Computed values

[HSE] Fr4KCl5 (Immm, no. 71): calculated E_gap = 5.62 eV
[r2SCAN+rVV10] C7H6CoN4 (C2/c, no. 15): net magnetic moment μ = 0.00 μB/atom
[r²SCAN] Sr3MoN4 (Pmn2_1, no. 31): ⟨q_Bader⟩(Sr) = 1.48 e, ⟨q_Bader⟩(Mo) = 2.16 e, ⟨q_Bader⟩(N) = -1.65 e
[r²SCAN] Sr2OsO5(OH) (P1): effective mass of holes at 12° to the b-axis = 6.4 m_0, hole eff. mass (18° from c) = 14 m_0